First-principles data

Within r²SCAN, of the electrons alone, at long wavelengths, Y2AsO4(N3) (No. 2) is found to have a birefringence δ of 0.225 and a refractive index of 1.885.